Q: What does r2SCAN give for Sr2Zn2Sb2O (space group P63/mmc)?
A: The Sr RMS displacement per axis at 298 K is 0.106 Å, the Zn RMS displacement per axis at 298 K is 0.102 Å, the Sb RMS displacement per axis at 298 K is 0.094 Å and the O RMS displacement per axis at 298 K is 0.106 Å.

Task: estimate the r2SCAN result for La₂ScVS₆ (space group P2₁/c).
Answer: La RMS displacement per axis at 298 K 0.096 Å, Sc RMS displacement per axis at 298 K 0.086 Å, V RMS displacement per axis at 298 K 0.083 Å and S RMS displacement per axis at 298 K 0.094 Å

Task: estimate the r2SCAN+rVV10 result for RbErZnTe₃ (space group Cmcm).
Answer: Rb RMS displacement per axis at 298 K 0.163 Å, Er RMS displacement per axis at 298 K 0.114 Å, Zn RMS displacement per axis at 298 K 0.130 Å and Te RMS displacement per axis at 298 K 0.115 Å

Task: estimate the r2SCAN+rVV10 result for K₂Se₂ (space group P6̄2m).
Answer: K RMS displacement per axis at 298 K 0.155 Å and Se RMS displacement per axis at 298 K 0.150 Å

Task: estimate the r2SCAN result for Chevrel-phase SrMo₆S₈.
Answer: Sr RMS displacement per axis at 298 K 0.136 Å, Mo RMS displacement per axis at 298 K 0.083 Å and S RMS displacement per axis at 298 K 0.101 Å

Q: What does r2SCAN give for NbP (space group I4₁md)?
A: The Nb RMS displacement per axis at 298 K is 0.050 Å and the P RMS displacement per axis at 298 K is 0.058 Å.

Q: What does r2SCAN+rVV10 give for Lu(OH)2Cl (space group Pnma)?
A: The Lu RMS displacement per axis at 298 K is 0.076 Å, the O RMS displacement per axis at 298 K is 0.085 Å, the H RMS displacement per axis at 298 K is 0.156 Å and the Cl RMS displacement per axis at 298 K is 0.102 Å.

Task: estimate the r2SCAN+rVV10 result for BiMgO₂F (space group P4mm).
Answer: Bi RMS displacement per axis at 298 K 0.082 Å, Mg RMS displacement per axis at 298 K 0.084 Å, O RMS displacement per axis at 298 K 0.090 Å and F RMS displacement per axis at 298 K 0.135 Å